ordered Cd0.2Hg0.2Zn0.6S in R3m, (0001) in-plane biaxial strain of +1.6%, no out-of-plane cell relaxation | PET-OMat-S (machine-learned potential) | strain energy per atom: 4.745 meV per atom | average in-plane stress (σ_xx + σ_yy)/2 (tensile > 0): 2.015 GPa
YSc3In3N7 in I4mm, shear strain of +3.6% between the [110] and [001] directions | PET-OMat-S (machine-learned potential) | strain energy per atom: 6.288 meV per atom | τ_shear: 4.413 GPa